Simulation summary

We ran PET-OMat-S (machine-learned potential) on CdAl₄P₄S in R3m (remark: without LO-TO splitting) and found that its top zone-centre optical mode is 467 cm^-1.

When La₆Al₂NO in Fm3̄m is calculated with MACE-MPA-0 (machine-learned potential) (remark: without LO-TO splitting), the top zone-centre optical mode is 306 cm^-1.

We ran DFT-r2SCAN on CoNi₂Ga in P4/mmm (-3% biaxial strain parallel to (001), zero out-of-plane strain) (remark: without LO-TO splitting) and found that its top zone-centre optical mode is 321 cm^-1.

When K₂CdSnBr₆ in R3 is calculated with PET-OMAD-S (machine-learned potential) (remark: without LO-TO splitting), the top zone-centre optical mode is 155 cm^-1.

When CdHgZnS3 in P3m1 is calculated with Stillinger-Weber (force field) (remark: without LO-TO splitting), the top zone-centre optical mode is 445 cm^-1.

When Sr₂ZnGeN in P2₁/m is calculated with DFT-r2SCAN (remark: without LO-TO splitting), the top zone-centre optical mode is 577 cm^-1.

When ZrIr₆Al in P4/mmm is calculated with DFT-HSE06 (remark: without LO-TO splitting), the top zone-centre optical mode is 273 cm^-1.

We ran PET-OMat-S (machine-learned potential) on Pb₄Hg₃S₆Se in R3m (remark: without LO-TO splitting) and found that its top zone-centre optical mode is 245 cm^-1.

When CaLaAuGa in F4̄3m is calculated with DFT-PBEsol (remark: without LO-TO splitting), the top zone-centre optical mode is 174 cm^-1.

When GePbC in I4₁md is calculated with PET-MAD-S 1.6 (machine-learned potential) (remark: without LO-TO splitting), the top zone-centre optical mode is 667 cm^-1.

We ran rVV10 on C6Br4S4 in P21/c (remark: without LO-TO splitting) and found that its top zone-centre optical mode is 1541 cm^-1.

When Y5Ti3N8 in I4/mmm (C2/m order with 58% unlike pairs) is calculated with DFT-PBEsol (remark: without LO-TO splitting), the top zone-centre optical mode is 657 cm^-1.